[DFT-PBEsol] (10-11)-oriented Fe8Al3 surface [R-3m, no. 166], d_slab = 6.9 Å: E_vac − E_F = 4.18 eV